First-principles data

r2SCAN run on orthorhombic BaB4Se7 (Pmn21, No. 31), at 600 K finished: phononic part of the thermal conductivity = 1.8 W m⁻¹ K⁻¹, κ_lat without phonon-isotope scattering = 1.9 W m⁻¹ K⁻¹, lattice thermal conductivity at a grain size of 100 nm = 1.5 W m⁻¹ K⁻¹, lattice heat diffusivity = 0.93 mm²/s, volumetric heat capacity at constant volume = 1.97 MJ/(m³ K), heat-capacity-weighted phonon–phonon linewidth in per cent of frequency = 2.0
r2SCAN run on tetragonal Zn2GeSiN4 (I-4, No. 82), at 600 K finished: κL along a = 22 W m⁻¹ K⁻¹, lattice thermal conductivity along the b axis = 22 W m⁻¹ K⁻¹, lattice thermal conductivity along the c axis = 24 W m⁻¹ K⁻¹